compound & symmetry & system & method & result \\
\hline
SnGe3 & R3m & indium substituting for germanium (In_Ge) (next to 1 Ge and 3 Sn), 1 in 21 & GGA-PBE & density of electronic states g(E) within roughly 0.4 eV on either side of the Fermi level 0.166 states/eV per atom \\
TiTaAl2 & C2/m & neutral tantalum on the aluminum site (Ta_Al) (next to 4 Al, 4 Ta and 4 Ti), 36-atom cell & r²SCAN & density of electronic states g(E) within roughly 0.4 eV on either side of the Fermi level 0.568 states/eV per atom \\
Ru2ClBr5 & Amm2 & sulfur substituting for bromine (S_Br) (site 3 of 3), 20% S & DFT-LDA & density of electronic states g(E) within roughly 0.4 eV on either side of the Fermi level 0.692 states/eV per atom \\
TiNbSiGe & Cm & scandium substituting for titanium (Sc_Ti), 1 in 8 & GGA-PBE & density of electronic states g(E) within roughly 0.4 eV on either side of the Fermi level 0.497 states/eV per atom \\
MnCo3Si4 & R3 & - & DFT-LDA & density of electronic states g(E) within roughly 0.4 eV on either side of the Fermi level 0.754 states/eV per atom; highest spin magnetic moment among all atomic sites 0.006 μ_B \\
PtNiAl4 & I422 & silver substituting for nickel (Ag_Ni), 25% Ag & revPBE+SOC & density of electronic states g(E) within roughly 0.4 eV on either side of the Fermi level 0.418 states/eV per atom \\
B2 ThP & - & - & DFT-LDA & density of electronic states g(E) within roughly 0.4 eV on either side of the Fermi level 0.659 states/eV per atom \\
delafossite PdCoO2 & - & - & GGA-PBE & density of electronic states g(E) within roughly 0.4 eV on either side of the Fermi level 0.340 states/eV per atom \\
ThCu2 & P6/mmm & Co substituting for Cu, 4.17% Co & r²SCAN & density of electronic states g(E) within roughly 0.4 eV on either side of the Fermi level 0.673 states/eV per atom \\
PtNiTe2 & R3m & under +1% of biaxial strain in the (0001) plane & DFT-LDA & density of electronic states g(E) within roughly 0.4 eV on either side of the Fermi level 0.530 states/eV per atom \\
Sn2Cd2SSe3 & Pm & gallium substituting for cadmium (Ga_Cd) (next to 6 Se), 25% Ga & rev-vdW-DF2 & density of electronic states g(E) within roughly 0.4 eV on either side of the Fermi level 0.188 states/eV per atom \\
WMoN2 & P3m1 & neutral nitrogen monovacancy (V_N) (site 1 of 4), 32-atom cell & GGA-PBE & density of electronic states g(E) within roughly 0.4 eV on either side of the Fermi level 0.428 states/eV per atom \\